Calculated properties

1. (0 0 1) stannite Cu2ZnSiTe4 surface: band alignment (HSE06, as a correction to r²SCAN+rVV10) (remark: about 0.3 eV more on a face of like energy) margin for making oxygen at pH 7 by HSE06 -0.48 eV, limiting margin for splitting neutral water by HSE06 at the most stable face -0.48 eV
2. (1 1 -1) K3BP2 surface (C2/c, No. 15): band alignment (HSE06, as a correction to r²SCAN+rVV10) (remark: about 0.9 eV less on a face of like energy) margin for making oxygen at pH 7 by HSE06 -1.84 eV, limiting margin for splitting neutral water by HSE06 at the most stable face -1.84 eV
3. Be2Ge2AsP3 (C2), (11-1) surface: band alignment (HSE06, as a correction to r²SCAN+rVV10) (remark: about 0.3 eV less on a face of like energy) margin for making oxygen at pH 7 by HSE06 0.37 eV
4. (1 1 0) AgCd2AlTe4 surface (I-42m, No. 121): band alignment (HSE06, as a correction to r²SCAN+rVV10) (remark: about 0.3 eV less on a face of like energy) margin for making oxygen at pH 7 by HSE06 0.45 eV